DFT results

With PBEsol (partly with r2SCAN force constants) + T-matrix and Boltzmann transport, we obtain for W at a substitutional site (W_Ge) in Ge-I (charge q = 0, 2S = 2, n_def = 1×10²⁰ cm⁻³) (remark: the same calculation in r2SCAN missed its lab check; leaves out scattering by the defect's spin or reorientation; from a small supercell, whose images affect the defect strongly; the host's gap nearly or wholly closes in this functional) a phonon thermal conductivity at 200 K of 40.1 W m⁻¹ K⁻¹, a phonon thermal conductivity at 400 K of 22.6 W m⁻¹ K⁻¹ and a phonon thermal conductivity at 600 K of 15.6 W m⁻¹ K⁻¹.
With HSE06 (relaxed in HSE06), we obtain for one added water molecule (whole or as two hydroxyls) in amorphous Ga-Zn oxide (Ga:Zn = 2:1) (at a site beside a void where it rests at charge 0 as two hydroxyls, with O bonded to Zn at 2.03 Å, Zn at 2.10 Å, Zn at 2.11 Å, and O bonded to Ga at 1.88 Å, Zn at 2.09 Å, Fermi level at the conduction band minimum, against water vapour) (remark: a learned potential made the glass; not checked against measurements, and a related check on crystals missed; without dispersion; one site in one model) a formation energy in charge state 0 of -0.58 eV.
Calculations on a Ga atom (bonded to 5 O at 1.84 to 2.09 Å) in amorphous oxide with a metal composition of In:Ga:Zn = 2:1:2 (non-defective cell, melt-quench realization 4) with r2SCAN with semicore states (remark: such values missed their lab check; a learned potential made the glass) yield a ⁷¹Ga quadrupole coupling C_Q (eQV_zz/h) of -22.0 MHz.
Calculations on SiPh(OMe)3 adsorbed on bare Co(0001) (coverage 0.68 per nm², intact) with rev-vdW-DF2 yield a shortest interfacial C-Co bond, adsorbate C to substrate Co of 2.02 angstrom.
With scalar-relativistic r2SCAN, we obtain for the hydrogen–strontium neutral-atom pair in isolation (best candidate found for the electronic ground state) a HOMO energy at 0.25 Å of -3.78 eV, a HOMO energy at 0.3 Å of -3.76 eV, a HOMO energy at 0.35 Å of -3.76 eV, a HOMO energy at 0.4 Å of -3.75 eV, a HOMO energy at 0.45 Å of -3.71 eV and a HOMO energy at 0.5 Å of -3.68 eV.
Calculations on a Ga atom (bonded to 4 O; 3.21 Å from the defect) at an O vacancy (charge +2; the missing O was bonded to 1 In, 1 Ga and 2 Zn; nearest metals Ga at 2.4 Å, In at 2.5 Å, Zn at 2.5 Å, Zn at 2.8 Å and Ga at 3.2 Å) in reduced-density amorphous InGaZnO4 (ρ = 5.53 g cm⁻³) with LAK on r2SCAN geometries (remark: such values missed their lab check; a learned potential made the glass) yield a ⁷¹Ga quadrupole coupling C_Q (eQV_zz/h) of 14.9 MHz.
With rev-vdW-DF2, we obtain for N(CH3)2 adsorbed on the (010) surface of ScSi with mixed Sc/Si termination (lattice parameters c < a < b) a Bader net charge Q_ads of -0.77 e, a ΔΦ upon adsorption (1 adsorbate per 1.16 nm²) of 0.08 eV and a highest adsorbate normal-mode frequency (harmonic approximation) of 2960 cm-1.
With scalar-relativistic ωB97M-V, we obtain for the ruthenium–barium neutral-atom pair in isolation (zero of energy at infinitely separated atoms, lowest electronic state obtained) (remark: not checked against measurements) a potential energy of interaction with the atoms 0.8 Å apart of 667.1 eV, a potential energy of interaction with the atoms 0.9 Å apart of 422.8 eV, a potential energy of interaction with the atoms 1 Å apart of 266.1 eV, a potential energy of interaction with the atoms 1.1 Å apart of 166.0 eV, a potential energy of interaction with the atoms 1.2 Å apart of 102.8 eV and a potential energy of interaction with the atoms 1.3 Å apart of 63.15 eV.
Calculations on the reaction Ta(NMe2)5 → C10H29N5Ta* + H* (by C-H scission; Ta(NMe2)5 = pentakis(dimethylamido)tantalum) at a full inhibitor layer of acetylacetone (enol) (bound by Hacac → C5H7O2* + ½ H2; 2.7 per nm²), less one molecule per cell, on bare Cu(111) (1.48 nm² cell) with rev-vdW-DF2//r2SCAN+rVV10 (remark: not checked against measurements; an unconfirmed saddle; the inhibitors move aside, over an unknown barrier) yield a transition-state level, with the zero of energy at the separated reactants of -0.14 eV, an activation barrier from the adsorbed state of 0.67 eV and an increase in TS energy caused by the inhibitor, relative to the uninhibited surface, each at its best site of 0.19 eV.
With HSE06 on r2SCAN geometries, we obtain for a Ga atom (neighbours O at 1.88, 1.89 and 1.90 Å; nearest metal Ga at 3.02 Å; 2.08 Å from the defect) with the most spin in its sphere at an O vacancy holding two H (charge +1; as H2; the missing O was bonded to 1 In, 2 Ga and 1 Zn; nearest metals Ga at 2.1 Å, Ga at 2.3 Å, In at 2.4 Å, Zn at 2.8 Å and Ga at 3.4 Å) in amorphous oxide with a metal composition of In:Ga:Zn = 2:3:1 (remark: not checked against measurements; a learned potential made the glass; this method's Ga and In couplings were 30 to 70% too small in two measured radicals; the isotropic part lacks core polarization; this form is never the stable one in HSE06) a ⁶⁹Ga isotropic hyperfine coupling constant of 2476 MHz, a ⁶⁹Ga hyperfine tensor principal component with the smallest absolute value of 2406 MHz, a principal ⁶⁹Ga HFCC (middle in magnitude) of 2407 MHz and a ⁶⁹Ga HFC tensor principal value of greatest magnitude of 2614 MHz.
Calculations on the reaction Mo(CO)6 → Mo(CO)5* + CO* at a full inhibitor layer of (dimethylamino)trimethylsilane (bound by SiMe3(NMe2) → SiC5H14N* + ½ H2; 2.0 per nm²) on W (110), bare (1.48 nm² supercell) with rev-vdW-DF2//r2SCAN+rVV10 (remark: not checked against measurements; the inhibitors move aside, over an unknown barrier) yield a reaction energy before product desorption, relative to the separated reactants of -3.73 eV.
Calculations on Cu on B's site in cubic BAs (space group F-43m) (in the growth that favours it most, with chemical potentials relative to the elements of -0.09 eV for Cu and -0.24 eV for B) with r2SCAN with HSE06 band edges (remark: not checked against measurements) yield a formation energy E_f of the defect with charge 0 for a Fermi level at the top of the valence band of 2.25 eV and a formation energy E_f of the defect with charge -2 for a Fermi level at the top of the valence band of 4.30 eV.
Calculations on an isolated slab with 8 metal-atom layers built from bulk ferroelectric Pca21 ZrO2 in the (101) orientation (polar axis: c, cell area: 37 Å², adsorbed H2O: 1 per face, H⁺ moved from positive to negative face: 1) with r2SCAN+rVV10 (remark: not checked against measurements) yield a ⟨M–O⟩ bond length of 3-coordinated O at the negative polar (P⁻) termination of 2.13 angstrom, a Bader charge averaged over O atoms bound to 3 cations on the face with negative polarization charge of -1.32 e, a mean bond distance to the cation for 1-coordinate OH on the negatively polarised face of 2.03 angstrom, an average net Bader charge of 1-fold cation-coordinated OH at the negative polar surface of -0.68 e, a d_avg(OH–cation) for 2-fold coordination at the negative polar surface of 2.20 angstrom and a mean q_Bader of OH bound to 2 cations (P− surface) of -0.70 e.
With r2SCAN+rVV10, we obtain for W_3/(2×2)-O/Ru(0001) (θ_O = 0.25 ML, O at hcp sites) (lowest-energy configuration found, surface reaction allowed) (remark: it reacts with the surface, and a lower structure may well be missing; the slab's magnetism may be an artefact) a min. d(W–W), intracluster of 2.98 angstrom, a shortest distance to a surface O atom of 1.78 angstrom, an overall charge state of the cluster from Bader charge analysis of 4.80 e, a net spin magnetization of the cluster by Hirshfeld partitioning of 0.0 μ_B and an energy to detach the cluster from the support with its shape held frozen (positive if bound) of 22.88 eV.
With r2SCAN meta-GGA, we obtain for GaN with the flat-layer hexagonal structure, held unbuckled (pinned to the wurtzite polymorph's (0001) surface mesh, biaxial in-plane strain of -1%) (remark: not checked against measurements) an a-axis lattice constant of 3.152 angstrom and a c-axis lattice constant of 5.251 angstrom.
With HSE06 hybrid DFT, we obtain for O-vacancy defect near the interface of an amorphous HfO2 film on amorphous InGaZn4O7 (2.0 Å deep in the a-InGaZn4O7 layer measured from interface 2, bonded to 1 Ga, 1 In and 2 Zn) (remark: one site in one model; the defect moves or rebonds away from this site; includes a wider rearrangement of the stack; not converged with the cell's size; a lower structure may be missing; this method missed its lab check) an effective Hubbard correlation energy U of the defect at charge +1 of -1.76 eV.
With RPBE, we obtain for a Si-for-Rh substitution (Si_Rh) in AlRh (space group Pm-3m, No. 221) (remark: not checked against measurements) a formation energy relative to the most stable Si site in the extreme Rh-rich limit, where a native defect has zero formation energy of 3.93 eV, a formation energy relative to the most stable Si site in the extreme Al-rich limit, where a native defect has zero formation energy of 0.90 eV and a formation energy above that of the most favorable Si site, for chemical potentials at the middle of their allowed range of 2.41 eV.
Calculations on a free-standing (110) film of 10 cation layers cut from rock salt (Fm-3m) MgO (2×2 cell, with 5 HF taken up on each face per 50 Å² cell) with r2SCAN+rVV10 (remark: not checked against measurements) yield a surface stress along the 5.92 Å cell edge (tensile positive) of -2.11 N/m, an in-plane surface stress normal to the 5.92 Å lattice vector (positive = tensile) of -0.07 N/m and an abs. shear surface stress (along the 5.92 Å cell axis) of 0.00 N/m.
With ωB97M-V//r2SCAN+rVV10, we obtain for SiMe4 adsorbed on fluorinated α-Al2O3(0001), with 15.3 bridging F per nm² (0.73 intact molecules per nm²) (remark: not checked against measurements) an energy of adsorption, negative when adsorption is favorable of -0.31 eV.
With r2SCAN+rVV10, we obtain for the reaction SiCl2(g) → SiCl2* (addition to dangling bonds; the Si atom bridges the two sites) at the two atoms of one dimer (bare Si and bare Si) on Si(001)-(2×1):H surface, apart from the reacting sites (2.36 nm² surface cell) a newly formed Si–Si bond length in the product (shorter of two) of 2.31 angstrom and a length of the longer of the two new Si–Si bonds in the product of 2.31 angstrom.
Calculations on the process H2O2 + Si(OH)3(NHSiH3) → SiH3(NH2) + Si(OH)3(OOH) in the aqueous phase (1 M undissociated species in pure water, implicit solvent only) with ωB97M-V/C-PCM//B3LYP-D4 (remark: checked against only a few measurements) yield a free-energy change ΔG from reactants to products at 25 °C of -18.7 kJ mol⁻¹.
With ωB97M-V//ωB97X-D3(BJ), we obtain for the gas-phase dissociative electron attachment e⁻ + CoEt(CO)3 → Co(CO)3 + C2H5⁻ (remark: not checked against measurements; the double hybrid and the other functionals disagree) a thermochemical threshold at 0 K of 1.92 eV.
With r2SCAN+rVV10, we obtain for HfO2, orthorhombic, space group Pbcn (No. 60) (polar-phase (001) in-plane lattice, ε_∥ = -3%, this phase in its lowest-energy epitaxial orientation) (remark: not checked against measurements) a computed bandgap energy of 5.5 eV.
Calculations on W(CO)6 adsorbed on amorphous Si3N4 surface with 4.3 NH2 nm⁻² and 4.3 NH nm⁻² (1.16 nm² supercell) with transition-state theory on r2SCAN+rVV10 (remark: not checked against measurements; one patch of a glass that a learned potential made; the slab has a lower form) yield an activation energy for molecular desorption from the Arrhenius equation at 250 °C of 0.47 eV, a log10 of the attempt frequency for molecular desorption in s⁻¹ at 250 °C of 16.9, a log10 of the rate constant for non-dissociative desorption in s⁻¹ at 150 °C of 11.3, a log10 of the rate constant for non-dissociative desorption in s⁻¹ at 250 °C of 12.4 and a log10 of the rate constant for non-dissociative desorption in s⁻¹ at 350 °C of 13.1.
With HSE06 on r2SCAN geometries, we obtain for an In atom (bonded to 5 O; 2.07 Å from the defect) at an O vacancy (charge +2; the missing O was bonded to 1 In and 2 Ga; nearest metals Ga at 1.7 Å, Ga at 1.8 Å, In at 2.1 Å, Ga at 3.0 Å and Ga at 3.2 Å) in amorphous In-Ga mixed oxide with a molar In-to-Ga ratio of 1:1 (remark: such values missed their lab check, which had only other elements; a learned potential made the glass) a C_Q (e²qQ/h) of ¹¹⁵In of -312 MHz.
With r2SCAN+rVV10, we obtain for the reaction MoOCl4 → MoOCl3* + Cl* at a full inhibitor layer of butanal (bound by butanal → C4H7O* + ½ H2; 5.9 per nm²), less one molecule per cell, on Mo (110), bare (1.54 nm² supercell) (remark: not checked against measurements; from a constrained structure, not a true saddle; the top may be a constrained point on the way into the layer) a transition-state level, with the zero of energy at the separated reactants of -1.28 eV.
Calculations on an N atom (in C5H9N2, which has no bond to the surface; bonded to 3 C; one of 2 alike) of reacted 1,3-dimethylimidazol-2-ylidene (turned into C5H9N2 (with H from the slab, with no bond to the surface)) on am-SiO2 with a surface OH concentration of 4.1 per nm² (areal coverage of 0.69 per square nanometer) with HSE06 ΔSCF on r2SCAN+rVV10 geometries (remark: its lab check passed, but had no case like this; one small patch, and a learned potential made the glass; the surface is metastable, as it has a lower form; other products may be lower) yield a N 1s binding energy (referenced to the vacuum level of the adsorbate-free surface, calibrated to one measured line) of 407.73 eV.
With ωB97X-D3(BJ), we obtain for gaseous Fe(CO)2(NO)2 (name: dicarbonyldinitrosyliron) a Fe Hirshfeld charge of 0.09 e, a sum of the C and O Hirshfeld charges in each carbonyl ligand of 0.06 e and a Hirshfeld charge on each nitrosyl ligand of -0.10 e.
Calculations on HCl adsorbed on O-precovered (20.5 nm⁻²) Al-terminated RuAl(100) (surface cell area 1.07 nm²) with rev-vdW-DF2 (remark: the surface itself rearranges; the layer has a lower arrangement that the search missed; may include a further rebuilding of the surface) yield a Bader net charge Q_ads of -0.02 e, a change in surface work function after adsorption of 0.16 eV and a highest adsorbate normal-mode frequency (harmonic approximation) of 2393 cm-1.
With scalar-relativistic MP2, we obtain for the boron–nickel neutral-atom pair in isolation (zero of energy at infinitely separated atoms, lowest electronic state obtained) (remark: not checked against measurements) a potential energy of interaction with the atoms 0.1 Å apart of 9939.0 eV, a potential energy of interaction with the atoms 0.125 Å apart of 6924.0 eV, a potential energy of interaction with the atoms 0.15 Å apart of 5039.7 eV, a potential energy of interaction with the atoms 0.2 Å apart of 2876.7 eV, a potential energy of interaction with the atoms 0.25 Å apart of 1763.2 eV and a potential energy of interaction with the atoms 0.3 Å apart of 1148.9 eV.
Calculations on the reaction 2 Ru(tmm)(CO)3(g) + 7 SiH2Cl2(g) → Ru2Si3(s) + 4 SiCl2(g) + 4 C2H2(g) + 6 CO(g) + 6 H2(g) + 6 HCl(g) (tmm: trimethylenemethane) with CCSD(T) with measured sublimation enthalpies and rev-vdW-DF2's formation energy of the solid yield a change in enthalpy on reaction, ΔH, at 298 K of 17.82 eV.
Calculations on the aqueous-phase process H3PO4 + SiF(OH)3 → H2O + SiF(OH)2(OP(O)(OH)2) (1 M undissociated species in pure water, implicit solvent only) with PBE0-D3(BJ)/SMD//B3LYP-D4 (remark: checked against only a few measurements) yield a free-energy change ΔG from reactants to products at 25 °C of 13.1 kJ mol⁻¹.